According to HSE06, Bi on Si's site next to Pt on Si's site in diamond cubic Si (Fd-3m) (charge 0, spin 1/2, about Cs symmetry, nucleus: Si with 4 Si at 2.35 to 2.36 Å, 3.47 Å from the atom with the most spin) (remark: the ground state is unsure; the isotropic part lacks core polarization) has a weakest principal silicon-29 hyperfine coupling of -17.7 MHz, a ²⁹Si A-tensor principal component of second-largest magnitude of -19.3 MHz and a ²⁹Si principal hyperfine coupling constant of largest magnitude of -27.9 MHz.